[mTASK] Mg5 Pt2 (C2/c, #15), (001) face, 3.7 Å thick film: work function = 2.49 eV
[r2SCAN] Ag2 Au1 Sr1 (R3m, #160): theoretical band gap = 0.00 eV
[r2SCAN+rVV10] Au2 Ba2 Sn1 (C2/m, #12): density of states within about 0.4 eV of the Fermi level = 0.364 states/eV per atom
[r2SCAN] Hf4 Mn1 Rh3 (P4/mmm, #123), cobalt dopant on a rhodium site (CoRh) (next to 8 Hf and 6 Rh), 1 out of 12 (remark: doubtful): net spin moment of the cell = 1.386 μB
[OFR2] Ag2 Al2 S1 Te3 (C2, #5): volume = 27.4 Å³/atom
[PET-OMat-S (machine-learned potential)] Ni1 O4 Ta1 (I4_1md, #109): elastic constant C44 = 54.74 GPa, Poisson's ratio (Hill average) = 0.319, longitudinal speed of sound in a polycrystal = 5.337 km/s, transverse speed of sound in a polycrystal = 2.751 km/s, elastic Debye temperature = 409.9 K
[PET-MAD-S 1.6 (machine-learned potential)] Ir4 Mg3 Zr1 (Im-3m, #229), neutral iridium-on-zirconium antisite defect (IrZr), 32-atom cell, chemical potentials of the pure elements: formation energy = 3.21 eV
[PBEsol0] ferrous dititanate (Cmcm, #63) (remark: doubtful): theoretical widest gap near the Fermi level = 2.403 eV
[PBEsol] delafossite silver aluminum oxide (R-3m, #166), cobalt dopant on an aluminum site (CoAl), 1 out of 16: substitution energy = 4.82 eV
[PBEsol] Al1 F5 H1 Lu1 (I4mm, #107): hole mass (harmonic mean over directions) = 6.005 m_e, highest zone-centre vibration of the computed cell = 1820 cm⁻¹
[MACE-MPA-0 (machine-learned potential)] Fe4 Mn3 (R3m, #160), (11-20) face, 6.1 Å thick film (remark: not the ground state): surface energy = 2.80 J/m2
[r2SCAN] K2 Pd3 Te4 (Fmmm, #69): lattice constant a = 6.605 Å, lattice constant b = 11.98 Å, lattice constant c = 13.92 Å